Computed values

## short-circuited bottom SrRuO3(001) (SrO-terminated) / tetragonal P4mm BaTiO3(001) / top Ag(001) capacitor, 17 cation planes thick, ending in TiO2, cubic perovskite SrRuO3 and fcc Ag strained to fit the film, abrupt single-domain model, polarized away from the top interface, reached by spontaneous reversal from the opposite polarity, at the interface that the polarization points away from
r2SCAN+rVV10 results
remark: not checked against measurements
distance between the film's outermost cation plane and the first electrode plane: 2.51 Å
buckling of the interfacial electrode plane: 0.00 Å
total Bader charge in the interface-side half of the electrode slab: 1.29 e/nm²
Bader atomic charge averaged over the film's outermost O atoms: -1.23 e
largest outward offset of the film's O from its terminal cation layer: 0.17 Å